Calculated properties

Within DFT (r2SCAN), Y4RhGa (C2/c, #15) is found to have an avg. Bader charge (Y) of 1.20 e, an avg. Bader charge (Rh) of -2.32 e and an avg. Bader charge (Ga) of -2.48 e. GdB6O9(OH)3 (R3c, #161) was studied in DFT (r2SCAN), where its μ0M equals 0.38 T. Within r²SCAN+rVV10, K2CaZn2Se4 (C2/m, #12) is found to have a K 3p PDOS per atom integrated over occupied states of 6.0, a centre of gravity of the occupied K 3p states with respect to the top of the valence band of -13.62 eV, a Zn 3d PDOS per atom integrated over occupied states of 10, a centre of gravity of the occupied Zn 3d states with respect to the top of the valence band of -6.58 eV, a Se 4p PDOS per atom integrated over occupied states of 5.3 and a centre of gravity of the occupied Se 4p states with respect to the top of the valence band of -1.86 eV. Within DFT (r2SCAN), Sr2MgSn2 (C2/m) is found to have a plasma energy of 0.86 eV, an rms band velocity at the Fermi level of 3.30 ×10⁵ m/s, a bulk resistivity × electron mean free path of 239 ×10⁻¹⁶ Ω m², a smallest principal plasma frequency of 0.54 eV, a maximum plasma energy ħω_p of 1.04 eV and a resistivity × MFP along the best axis of 174 ×10⁻¹⁶ Ω m². Within DFT (r2SCAN), AgAu2 (P-3m1) is found to have a R(450 nm) of 55 %, a R(550 nm) of 77 %, a R(633 nm) of 90 % and a R(650 nm) of 91 %. CsBa2IO6 (R-3) was studied in DFT (r2SCAN), where its basal-plane hole effective mass equals 2.3 m_0 and its hole effective mass along [001] equals 3.7 m_0. Within r²SCAN+rVV10, Cs3Sm2TbSe6 (C2/m, #12) (remark: 4f levels left out) is found to have a ΔE_hull of 2 meV per atom and a crystallographic density Dx of 5.62 g/cm3. YPd2B2C (I4/mmm, #139) was studied in DFT (r2SCAN), where its L* equals 66, its a* (CIELAB colour) equals 4, its colour coordinate b* equals -1 and its C* (CIELAB color) equals 4.